compound	space group	functional	calculated band gap [eV]
SnWSe4	P2/m	LDA (VWN)	0.00